Simulation summary

1. GaAlSSe2 [Cc], (010) surface, 11.5 Å film: r²SCAN ionization potential 6.2 eV
2. Cr2WMoN4 [P-6m2], (11-20) surface, 4.2 Å film: r²SCAN (remark: doubtful: the cells may be in different spin or electronic states, so their differences needn't come from the stated change) surface energy 2.7 J/m²
3. FeGaMn2 [P4/mmm, tetragonal], neutral vacant Mn site (Va_Mn), calculated in a cell of 32 atoms: r²SCAN (remark: doubtful: it relaxed to a cell whose proportions differ from the given one's by over 8%) density of states within about 0.4 eV of the Fermi level 0.609 states/eV per atom, spin polarisation near the Fermi level -50.72 %, net spin moment of the cell 70.97 μB, largest spin moment on one atom 3.592 μB
4. AuBr4Cl2CuRb2(100) slab [I4/mmm, tetragonal], d_slab = 3.7 Å: r²SCAN (remark: doubtful: the gap is so narrow that the bands may be crossed or inverted) computed band gap 0.1 eV
5. Ir4Ni [I4/m, tetragonal]: r²SCAN lattice constant a 5.987 Å, lattice constant c 3.781 Å, density 20.28 g/cm³, mean distance to the nearest neighbour 2.661 Å, shortest distance between two atoms 2.658 Å
6. GeSSeSn [Pm, monoclinic], Bi-on-Ge substitution (Bi_Ge) (next to 2 S and 1 Se), dopant: Bi, 25%: DFT-LDA computed gap between filled and empty levels 0.000 eV
7. AuCu3-type In3Yb(111) slab, d_slab = 5.3 Å: HSE (remark: doubtful) work function 3.6 eV
8. AsBa2 [Fm-3m, cubic], neutral vacant Ba site (Va_Ba), 24-atom supercell, As-rich conditions: GGA-PBEsol defect formation energy -0.5 eV
9. Al2AsP(110) slab [I-42d, tetragonal], d_slab = 3.9 Å: HISS computed band gap 3.2 eV
10. Ir2La4Rh [C2/m, monoclinic]: PET-OMat-S (machine-learned potential) bulk modulus 54 GPa
11. Al2Rh2Sr [P4/nmm, tetragonal]: DFT-LDA (remark: doubtful: it includes the strain energy of another functional's geometry) energy of formation -0.7 eV per atom
12. CdMgO3Zn [P-4m2, tetragonal], neutral vacant Zn site (Va_Zn), calculated in a cell of 48 atoms: r2SCAN+D3(BJ) net spin moment of the cell 2 μB, largest spin moment on one atom 0.426 μB
13. GaPd2Y3 [P4/mmm, tetragonal], Ti-on-Y substitution (Ti_Y) (8-fold site), substituted fraction x = 1/12: HISS density of states within about 0.4 eV of the Fermi level 0.479 states/eV per atom
14. InGa4AlSb6 [Pm], neutral In-on-Ga antisite (site 1 of 4), 24-atom cell, from the pure elements: SevenNet-0 (machine-learned potential) defect formation energy 0.1 eV
15. Cu2In2Sb [C2/m], (100) surface, 12.8 Å film: r²SCAN (remark: doubtful: it includes the strain energy of another functional's geometry) surface energy 0.5 J/m²
16. HfPtSe2Te2 [P-3m1, trigonal], neutral Se on the Hf site (Se_Hf), calculated in a cell of 24 atoms: r2SCAN+rVV10 (remark: doubtful) density of states within about 0.4 eV of the Fermi level 0.203 states/eV per atom
17. D022 Al3Nb, Cd-on-Al substitution (Cd_Al) (site 2 of 2), substituted fraction x = 1/27: r²SCAN density of states within about 0.4 eV of the Fermi level 0.208 states/eV per atom
18. Ba2AuIn3Al4 [P-4m2], neutral In-on-Al antisite (site 2 of 3), 30-atom cell: r2SCAN+D4 density of states within about 0.4 eV of the Fermi level 0.340 states/eV per atom
19. AgCuLa2 [Pmc21, orthorhombic]: MACE-MPA-0 (machine-learned potential) (remark: without LO-TO splitting) top optical phonon 115 cm⁻¹
20. MoReS6Ta, atomically thin sheet: vdW-DF3-opt1 ionization potential 5.8 eV
21. O3SnZn [R3m, rhombohedral], atomically thin sheet, layer number N = 1: r2SCAN+D3(BJ) mean distance to the nearest neighbour 2.014 Å, height between the outermost atoms 4.358 Å, lattice constant a 3.244 Å
22. PtS4Se2Sn2, neutral vacant Se site (Va_Se) (next to 1 Pt and 2 Sn) in a sheet, calculated in a cell of 27 atoms: DFT-LDA computed widest gap near the Fermi level 0.771 eV, computed gap between filled and empty levels 0.771 eV
23. Sc3Pd2Al3Si [P-62m], (10-10) surface, 12.2 Å film: r²SCAN mean distance to the nearest neighbour 2.648 Å, distance between the film's outermost nuclei 10.78 Å, shortest distance between two atoms 2.555 Å
24. FeGe2Nb(100) slab [P4/nmm, tetragonal], d_slab = 3.6 Å: r²SCAN (remark: doubtful) work function 4.2 eV